Simulation summary

Formula & Space group & Case & Theory & Mean ε_trans [%] \\
\hline
ZrTa₄C₅ & R3̄m & +1.6% axial strain in the [0001] direction & DFT-r2SCAN & -0.417 \\
Ni3Sb & Pmmn & +2% uniaxial strain along [001] & DFT-PBE & -0.677 \\
Zr4CN2 & I4/mmm & +1% uniaxial strain along [110] & DFT-PBEsol & -0.316 \\
BaTiNi₂Sb₂ & R3m & -2% axial strain in the [0001] direction & DFT-PBEsol & 0.524 \\
HfTi₂N₃ & P3̄m1 & -1.5% axial strain in the [0001] direction & DFT-PBEsol & 0.444 \\
Hf₂Ta₃C₅ & R3̄m & +0.5% axial strain in the [11̄00] direction & DFT-PBEsol & -0.108 \\
BaSrHf2O6 & P4/mmm & -1% uniaxial strain along [010] & DFT-PBE & 0.258 \\
PbSnSSe & P4/mmm & -1% axial strain in the [110] direction & DFT (LDA) & 0.086 \\
Pb₂TiSnO₆ & P4mm & +0.5% axial strain in the [001] direction & DFT-PBEsol & -0.150 \\
Cd₆S₃Se₂Te & P31m & -1.5% axial strain in the [11̄00] direction & DFT-PBE & 0.507 \\
Zr₂SSe₂Te & P3m1 & +1% axial strain in the [11̄00] direction & PBE+D3(BJ) & -0.331 \\
In₃AlO₆ & R3 & -1.6% axial strain in the [0001] direction & DFT-PBE & 0.367 \\
Y3Si6N11 & P4bm & +1% uniaxial strain along [001] & DFT-PBE & -0.137 \\
InGa₃N₃As & P3m1 & -1.2% axial strain in the [0001] direction & DFT-PBEsol & 0.352 \\
tetradymite-type Sb2SeTe2 & R-3m & +2.25% uniaxial strain along [11-20] & PBE+D3(BJ) & -0.746 \\
NbZrSi₂O₈ & I4̄m2 & +1.2% axial strain in the [001] direction & DFT-PBEsol & -0.393 \\
Mo2N & R-3m & +1.5% uniaxial strain along [0001] & DFT-PBEsol & -0.465 \\
SiO₂ & P6₅22 & -0.75% axial strain in the [0001] direction & DFT-PBEsol & 0.256 \\
Mg₃ZnSn₂O₈ & R3̄m & +0.8% axial strain in the [0001] direction & DFT-PBEsol & -0.202 \\
Ni2In-type Mn₂Sn & P6₃/mmc & -0.5% axial strain in the [11̄00] direction & DFT-PBE & 0.158 \\
La₂Au₂GeIn & P3m1 & +1% axial strain in the [11̄00] direction & DFT-r2SCAN & -0.430 \\
Sc2Ni2Sn & P4/mbm & +1.5% uniaxial strain along [001] & DFT-PBE & -0.502 \\
Sr2CoMnO5 & P4/mmm & -1.2% uniaxial strain along [001] & DFT-PBE & 0.266 \\
LaH₂F & P6/mmm & -2% axial strain in the [112̄0] direction & DFT-PBEsol & 0.339 \\